rhombohedral intermetallic MgSc2Hf [R-3m] by SevenNet-0 (machine-learned potential) -> bulk modulus 54 GPa
tetragonal intermetallic CoCu4Al2 [I4mm] by PBEsol -> density of states within about 0.4 eV of the Fermi level 0.625 states/eV per atom, spin polarisation near the Fermi level -47.01 %, largest spin moment on one atom 1.562 μB
cubic barium scandium gold oxide Ba2ScAuO6 [Fm-3m], nitrogen replacing oxygen, substitution level 1/24 by HISS -> calculated widest gap near the Fermi level 2.350 eV, calculated gap between filled and empty levels 0.000 eV, net spin moment of the cell 1 μB, largest spin moment on one atom 0.801 μB
EuCrO4 [I41/amd], (100) surface, 3.6 Å film by HSE06 -> ionization energy 5.1 eV